- formation of the AlH⁺/NH₂⁻ ion pair in electron collisions with free AlH(NH₂) molecules: CCSD(T)//ωB97X-D3(BJ) (remark: not checked against measurements) thermochemical reaction threshold ΔE(0 K) 10.62 eV
- polar orthorhombic (Pca21) HfO2 with Al on 6.25% of the cation sites, Sc on 6.25% of the cation sites and compensating vacancies on 3.12% of the O sites, stress-free, one quasi-random Hf28Al2Sc2O62 cell, uniform polarization reversal through the tetragonal structure: HSE06 on r2SCAN+rVV10 geometries (remark: the tetragonal structure is distorted) calculated energy band gap (at the transition state) 5.60 eV
- amorphous Ga2O3, O atom (bonded to 3 Ga at 1.87 to 1.92 Å), defect-free, quenched sample 3: DFT (r2SCAN) (remark: such values missed their lab check; a learned potential made the glass) nuclear quadrupole coupling constant C_Q of ¹⁷O 4.28 MHz, quadrupole asymmetry parameter η 0.50
- Al replacing Ti in the TiN(001) / a-Ta₂O₅ / TiN(001) stack with 5.2 O atoms per nm² in excess, electrode surface layer at interface 1, local coordination 5×N + 1×O, areal concentration 8.6×10¹³ cm⁻²: DFT (r2SCAN) (remark: one site in one model; not checked against measurements) E_form at the electrode's EF, chemical potentials from fcc Al and hcp Ti 1.71 eV
- Cl adatom on free-standing penta-PdS₂ monolayer: rev-vdW-DF2 (remark: not checked against measurements) binding energy of the free neutral atom to the sheet (positive if bound) 1.47 eV
- monoclinic HfO2 [P21/c], Al on Hf's site, charge +1, no free-carrier scattering, 1e20 defects/cm³, averaged over directions: HSE06 (partly with r2SCAN force constants) + T-matrix and Boltzmann transport (remark: the same calculation in r2SCAN missed its lab check on dopants that give free carriers; the defect's scattering is probably a little low; the host's anharmonic force constants fit less well than usual; rough, as a distortion around the defect is nearly unstable) drop in κ_lat at room temperature 29 %, additional thermal resistivity at room temperature 32 m K/kW
- zinc-blende SiGe, interstitial C atom (Cᵢ), an ordered alloy, charge +1, C2v symmetry: PBEsol at r2SCAN's lattice average C–Si bond length (2 bonds of the defect C, 64-site supercell, single k-point) 1.827 Å
- wz-CoO(0001) with 5.7 bridging OH nm⁻², as a model of the native oxide on cobalt, reaction Ru(tmm)(CO)3 → C7H5O3Ru* + H* (by C-H scission, and then H2O leaves to the gas; Ru(tmm)(CO)3 = tricarbonyl(trimethylenemethane)ruthenium) at a full inhibitor layer of acetylacetone (enol) (bound by Hacac + OH* → C5H7O2* + H2O; 2.8 per nm²), less one molecule per cell,, cell footprint 1.40 nm², gas pressure set to 10 Pa: transition-state theory on HSE06-D3(BJ)//r2SCAN+rVV10 (remark: not checked against measurements; an unconfirmed saddle; other bonds change too; with estimated vibrations) base-10 logarithm of the per-site net rate in s⁻¹ at 150 °C, assuming no competing reactions -6.3, base-10 logarithm of the per-site net rate in s⁻¹ at 250 °C, assuming no competing reactions -4.5, base-10 logarithm of the per-site net rate in s⁻¹ at 350 °C, assuming no competing reactions -3.3
- the reaction NH3* + Cl* → NH2* + HCl* on Si-terminated IrSi(011) (axes b < a < c): harmonic transition-state theory on r2SCAN+rVV10//rev-vdW-DF2 (remark: the same calculation in rev-vdW-DF2 missed its lab check on barriers) 200 °C forward rate constant per site at unit coverages, log10(k/s⁻¹) -1.5, 300 °C forward rate constant per site at unit coverages, log10(k/s⁻¹) 1.3, 400 °C forward rate constant per site at unit coverages, log10(k/s⁻¹) 3.2, log10 kb (s⁻¹ per site, unit coverages) at 300 °C 12.5
- SiO2 on Si(110), O atom (bonded to 2 Si at 1.62 to 1.66 Å with an angle of 142°; 3.3 Å from the defect's centre; 0.9 Å into the amorphous SiO2 from the interface) at a Si dangling bond (backed by three Si, a centre of the Pb family) (charge 0; spin moment 1 μB; 0.8 Å into the Si from the interface) in a stack: hybrid DFT (HSE06) (remark: one small model of the interface) ground-state IAO charge of O -0.90 e
- gas-phase dissociation GeH3(iBu) → GeH2(iBu) + H: B2GP-PLYP-D3(BJ)//ωB97X-D3(BJ) (remark: not checked against measurements) bond dissociation energy at 0 K 3.51 eV
- B2 LiAg, r2SCAN-optimized geometry: PBEsol + Boltzmann transport with a constant mean free path (remark: not checked against measurements) transverse orbital magnetoresistance Δρ/ρ at Bλ = 100 T nm (averaged over three axes) 0.81 %, transverse orbital magnetoresistance Δρ/ρ at Bλ = 1000 T nm (averaged over three axes) 26 %, orbital contribution to the longitudinal magnetoresistance at Bλ = 100 T nm, averaged over x, y and z 0.096 %, orbital contribution to the longitudinal magnetoresistance at Bλ = 1000 T nm, averaged over x, y and z 1.3 %
- bromellite (BeO), H-for-O substitution (H_O), defects of charge +1 at 1×10²⁰ cm⁻³, no scattering by free electrons or holes, mean over crystal directions: PBEsol (partly with r2SCAN force constants) + T-matrix and Boltzmann transport (remark: the same calculation in r2SCAN missed its lab check on dopants that give free carriers; the defect's scattering is probably a little low) drop in κ_lat at room temperature 45 %, additional thermal resistivity at room temperature 2.2 m K/kW
- a-Si₃N₄ with 4.3 NH₂/nm² and 4.3 NH/nm², (cyclopentadienyl)tris(dimethylamido)zirconium adsorbed, 1.16 nm² periodic slab model: ωB97M-V//r2SCAN+rVV10 (remark: not checked against measurements; one patch of a glass that a learned potential made; the slab has a lower form) molecular ΔE_ads (negative for binding) -1.22 eV
- reaction Ru(cyclo[C(CH2)CHCHCHCH])(MeCp)* → Ru(MeCp)* + cyclo[C(CH2)CHCHCHCH]* on Ru(0001): RPBE//rev-vdW-DF2 (remark: this method puts whole depositions too far uphill) reaction energy with each species adsorbed separately -1.08 eV
- dehydrated amorphous SiO₂ with strained, exposed Si sites and 1.4 free OH/nm², Cl atom (in Cl5Ta; bonded to Ta, and to Si of the surface) of reacted TaCl5 (inserted into a surface Si-O bond), adsorbed at a surface density of 0.69 × 10¹⁴ per cm²: r2SCAN ΔSCF on r2SCAN+rVV10 geometries (remark: its lab check passed, but had no case like this; one small patch, and a learned potential made the glass; the surface is metastable, as it has a lower form; other products may be lower) Cl 2p3/2 core-electron binding energy (CEBE) from the adsorbate-free substrate's vacuum level on a scale anchored to one measured line 206.13 eV
- gas-phase reaction BH2Br → BHBr + H: r2SCAN-D4//PBE0-D3(BJ) (remark: not checked against measurements) bond dissociation enthalpy at 298 K 414.0 kJ/mol
- 3-layer stack of MoSi2N4 in AbBcBbA CaAbAaC AcCbCcA stacking, stacking listed bottom to top, anions in uppercase: rev-vdW-DF2 with spin-orbit coupling (remark: not checked against measurements) VBM at Γ relative to the vacuum level above -5.517 eV, layer 1 character of the valence-band maximum (bottom layer = 1) 3 %, layer 2 character of the valence-band maximum (bottom layer = 1) 59 %, layer 3 character of the valence-band maximum (bottom layer = 1) 38 %, conduction band edge at K with respect to the vacuum level above the slab -3.972 eV, layer 1 contribution to the CBM (layers counted from the bottom) 100 %
- amorphous In-Ga-Zn oxide (In:Ga:Zn = 10:1:1), O atom (bonded to 4 In; 3.75 Å from the defect) at an O vacancy (charge +2; the missing O was bonded to 4 In; nearest metals In at 2.3 Å, In at 2.4 Å, In at 2.4 Å, In at 2.8 Å and In at 3.4 Å): LAK on r2SCAN geometries (remark: such values missed their lab check; a learned potential made the glass) nuclear quadrupole coupling constant C_Q of ¹⁷O 2.15 MHz
- aqueous-phase ligand substitution step [Ni(H₂O)₆]²⁺ + C₂H₃N ⇄ [Ni(C₂H₃N)(H₂O)₅]²⁺ + H₂O, ligand, in any protonation state: acetonitrile: r2SCAN-D4/SMD//B3LYP-D4 with 12 explicit outer waters (remark: the same calculation in ωB97M-V/SMD missed its lab check; the method's mean absolute error on like measurements is 1.9 log units) log K for binding at 25 °C 5.3
- bare (111)-oriented copper surface, O atom (bonded to C and Hf, and to Cu of the surface; one of 2 alike) of intact adsorbed Hf(OMe)4, adsorbed at a surface density of 1.14 × 10¹⁴ per cm²: r2SCAN ΔSCF on r2SCAN+rVV10 geometries (remark: not checked against measurements) core-level O 1s binding-energy shift (relative to O bonded to C and Hf in gaseous Hf(OMe)4, after adding the adsorbate-free surface's work function) -0.96 eV, initial-state part of the O 1s shift (relative to O bonded to C and Hf in gaseous Hf(OMe)4, after adding the adsorbate-free surface's work function) 1.52 eV, final-state (screening) part of the O 1s shift (relative to O bonded to C and Hf in gaseous Hf(OMe)4, after adding the adsorbate-free surface's work function) -2.48 eV
- RhAl [Pm3̄m], isolated [100] wire in vacuum, 0.48 nm in diameter,, modeled as a periodic Al₂Rh₂ cell of 4 atoms: DFT (r2SCAN) fractional coordination loss 1 − ⟨Z⟩/Z_bulk of the ideal cut (neighbors within 3.09 Å) 50 %, ratio of undercoordinated to total atoms Nuc/N_tot for the ideal bulk truncation 100 %
- Hg [P6/mmm]: DFT (r2SCAN) (remark: the lattice has imaginary phonons at 295 K in one or more functionals) length of lattice vector a 5.437 Å, lattice constant c 3.174 Å
- 2H-MoTe₂ [P6₃/mmc], interstitial P atom (Pᵢ), chemical potentials referenced to the elemental phases: hybrid DFT (HSE06) (remark: a lower state may be missing; not checked against measurements) formation energy with the Fermi level at midgap 0.79 eV, favoured charge state with the Fermi energy at the middle of the band gap 1 e, formation energy E_f of the defect with charge +1 for a Fermi level at the top of the valence band 0.19 eV
- amorphous phase of In-Ga-Zn-O with 3:1:2 cation stoichiometry, Zn atom (bonded to 5 O; 3.48 Å from the defect) at an O vacancy (charge 0; the missing O was bonded to 2 In and 1 Ga; nearest metals In at 1.7 Å, In at 2.3 Å, Ga at 2.4 Å, Ga at 3.1 Å and Zn at 3.5 Å): DFT (r2SCAN) (remark: not checked against measurements; a learned potential made the glass; it may ionize in a larger cell; with the core hole its sign may differ) initial-state Zn 1s core-level binding energy shift relative to the Zn average in the defect-free film -0.07 eV, Zn 1s BE shift (initial state only, same atom, defective minus pristine) 0.04 eV
- gaseous SbOF2, name: difluorooxoantimony: ωB97X-D3(BJ) net Hirshfeld charge on the Sb atom 0.70 e, net Hirshfeld charge on the O atom -0.20 e, partial charge per F atom (Hirshfeld) -0.25 e, net Hirshfeld spin population at the Sb site 0.06, net Hirshfeld spin population at the O site 0.92, Hirshfeld spin population on each F atom 0.01
- amorphous In-Ga-Zn oxide (In:Ga:Zn = 4:2:3), O atom (bonded to 1 In and 2 Ga; 3.15 Å from the defect) at an O vacancy (charge +2; the missing O was bonded to 1 In, 1 Ga and 1 Zn; nearest metals Zn at 2.1 Å, Ga at 2.4 Å, In at 2.5 Å, In at 3.0 Å and Zn at 3.0 Å): HSE06 on r2SCAN geometries (remark: such values missed their lab check; a learned potential made the glass; the sign means little, as η is near 1) nuclear quadrupole coupling constant C_Q of ¹⁷O 3.83 MHz
- gaseous Fe(acac), name: (acetylacetonato)iron: r2SCAN-D4//ωB97X-D3(BJ) (remark: a ground state's spin is unsure) electronic energy of the quartet relative to the sextet 0.16 eV
- W (110), bare, reaction [CH3O3S]* + Mo(CO)6 → [CH3O3S]Mo(CO)5* + CO at a full inhibitor layer of methanesulfonic acid (bound by MeSO3H → CH3SO3* + ½ H2; 6.1 per nm²), less one molecule per cell,, 1.48 nm² periodic slab model: r2SCAN+rVV10 (remark: not checked against measurements) transition-state energy referenced to the reactants at infinite separation 0.94 eV, activation barrier relative to the adsorbed state 1.35 eV, ΔE_rxn (separated reactants → adsorbed products) 0.07 eV, reaction energy including product desorption, relative to the separated reactants 0.26 eV
- gaseous CMe⁻, triplet, anion of: methylcarbon: ωB97M-V//ωB97X-D3(BJ) (remark: the singlet is spin-contaminated, so the true gap is probably about twice this) singlet energy relative to the triplet (without ZPE) 0.47 eV
- AsH3 adsorbed on bare NiAl(110), coverage 1.08 per nm², reacted: split into AsH (on Al and Ni) and 2 × H (on Ni), 2 As-H bonds opened: RPBE (remark: the same calculation in r2SCAN+rVV10 missed its lab check; other products may be lower) E_ads for reactive adsorption from the gas phase (negative if exothermic) -1.17 eV
- amorphous phase of In-Ga-Zn-O with 2:1:1 cation stoichiometry, H atom (neighbours Ga at 1.62 Å (which has 3 O), In at 2.02 Å (5 O); nearest O at 2.56 and 2.67 Å) at an O vacancy holding one H (charge +1; as H on metal; the missing O was bonded to 1 In and 2 Ga; nearest metals Ga at 1.8 Å, In at 2.0 Å, Ga at 2.7 Å, Zn at 3.2 Å and In at 3.3 Å): DFT (r2SCAN) (remark: such values missed their lab check, which had only other elements; a learned potential made the glass) quadrupolar coupling C_Q(²H) 0.070 MHz, quadrupole asymmetry parameter η 0.25